DFT results

We ran PET-OMat-S (machine-learned potential) on monoclinic In3AlN3P [Cm, no. 8] (remark: without LO-TO splitting) and found that its maximum zone-center phonon frequency (no LO-TO splitting) is 616 1/cm.